Computed values

r2SCAN meta-GGA gives an In atom (bonded to 5 O; to 6 O without the defect; 2.75 Å from the defect) at an O vacancy holding one H (charge -1; as H on metal; the missing O was bonded to 1 In and 3 Ga; nearest metals Ga at 2.0 Å, Ga at 2.2 Å, Ga at 2.5 Å, In at 2.5 Å and In at 2.9 Å) in a-InGaZnO₄ (remark: such values missed their lab check, which had only other elements; a learned potential made the glass; metals trap two of the electrons, and in HSE06 such forms are almost never as stable as charge +1) a quadrupole coupling C_Q of ¹¹⁵In of 309 MHz and a field-gradient asymmetry η of 0.55.